First-principles data

compound  system  method  remark  solution energy with respect to elemental bulk Ag [eV]  E_sol vs. isolated Ag atom [eV]
Ag_i in amorphous SiO2  in charge state +1, EF = (E_VBM + E_CBM)/2, averaged over the most favourable site per cell  PBEsol on r2SCAN geometries  not checked against measurements; a learned potential made the glass  2.02  -1.07